Simulation summary

Q: What does r²SCAN+rVV10 give for the reaction NH2* + FC6H4NH2 → C6H5FN* + NH3 on a-Si3N4 with 4.3 NH2/nm² and 4.3 NH/nm² (1.16 nm² surface unit cell) (remark: its edge-sharing tetrahedra may be unusually reactive; one patch of a glass that a learned potential made; the slab has a lower form)?
A: The product-state length of the newly formed Si–N bond is 1.72 angstrom.